{"formula": "U2Ni2In (1 0 0) surface", "sg": "P4/mbm, No. 127", "case": "11.2 Å thick layer", "xc": "BEEF-vdW", "remark": "doubtful: it includes the strain energy of another functional's geometry", "surface energy γ [J/m2]": 1.52}
{"formula": "YNpSb2", "sg": "P4/mmm, No. 123", "xc": "DFT-LDA", "remark": "doubtful: it includes the strain energy of another functional's geometry", "excess enthalpy over a mechanical mixture of Fm-3m NpSb and Fm-3m YSb [meV atom⁻¹]": 5.053}
{"formula": "Ag7Al (1 0 0) surface", "sg": "I4/mmm, No. 139", "case": "6.1 Å thick layer", "xc": "HSEsol", "electronic DOS in a window of about ±0.2 eV centered on the Fermi energy [states/eV per atom]": 0.263}
{"formula": "Pb3Zn2S5 (0 1 0) surface", "sg": "C2/m, No. 12", "case": "6.1 Å thick layer", "xc": "HSE", "average nearest-neighbor distance ⟨d_NN⟩ [Å]": 2.419, "geometric slab thickness excluding atomic radii [Å]": 4.354, "minimum atomic pair distance r_min [Å]": 2.200}